Calculated properties

| Formula | Space group | Theory | Result |
|---|---|---|---|
| tetragonal Al2AuCu2PtSc2 | P-4m2, #115 | r²SCAN | n(Au 5d) per atom summed over filled states 9.5; DOS-weighted average of E − E_F over occupied Au 5d states -5.67 eV; n(Al 3p) per atom summed over filled states 2.7; DOS-weighted average of E − E_F over occupied Al 3p states -3.37 eV |
| orthorhombic IrMg2Ba | Cmcm, #63 | r²SCAN | DOS at E_F with SOC 0.58 per eV per atom |